| Compound | Symmetry | System | Functional | Remark | Work function Φ [eV] | experiment |
|---|---|---|---|---|---|---|
| monoclinic Ir7 Rh3(110) surface | C2/m | 11.0 Å thick | DFT-PBEsol | - | 5.41 | - |
| monoclinic Au1 In1 Pd4(010) surface | C2/m | 5.9 Å thick | r2SCAN+SOC | - | 4.80 | - |
| hexagonal Ta3 Te4(0001) surface | P6<sub>3</sub>/m | 3.6 Å thick | DFT-r2SCAN | - | 4.16 | - |
| AlB2-type VB2 | P6/mmm | (10-11) surface, 11.7 Å film | DFT-r2SCAN | - | 4.65 | VB2 (P6/mmm): work function 3.88 eV (probably effective work function, thermionic emission) |
| rhombohedral Lu1 O2 Sc1(11-20) surface | R-3m | 5.2 Å thick | DFT-PBEsol | - | 2.92 | - |
| orthorhombic Cu2 Zn3(100) surface | Fdd2 | 6.5 Å thick | BEEF-vdW | doubtful: the cells may differ in a second way, such as a distortion that only some of them made, so their differences needn't come from the stated change | 4.81 | - |
| Au5Ag6Ga | Immm | (001) surface, 11.9 Å film | DFT-HSE06 | - | 4.53 | - |
| Mg5Cu | - | (10-10) film, about 9 Å thick ({11-20} on the underlying hexagonal axes), with In for the outermost Mg | sX-LDA | doubtful | 4.20 | - |
| Pd1 Sc2 Si2 | - | slab model of the (100) surface, roughly 13 angstroms thick, using the ordered phase's crystallographic axes, outermost scandium atoms replaced by magnesium | HISS | - | 4.19 | - |
| Sn2 V1 | - | slab model of the (0001) surface, thickness ≈ 7 Å, Ge substituted for the outermost Sn | DFT-PBEsol | - | 4.43 | - |
| monoclinic Cu1 Si3 Y1(100) surface | P2/m | 7.9 Å thick | DFT-PBEsol | - | 4.22 | - |
| tetragonal Ag1 Ga2 Pt3(110) surface | P4/mmm | 6.1 Å thick | TASK | - | 4.51 | - |
| CdSn4Se5 | I4/m | (100) surface, 4.7 Å film | WC | doubtful | 4.29 | - |
| Pd5Zn4Al | P4/mmm | (110) surface, 4.4 Å film | BEEF-vdW | - | 4.71 | - |
| Pt7AlGe2 | I4/mmm | (100) surface, 7.9 Å film | N12 | - | 4.79 | - |
| ZrIrNiAl | F-43m | (110) surface, 8.8 Å film | DFT-PBEsol | - | 4.12 | - |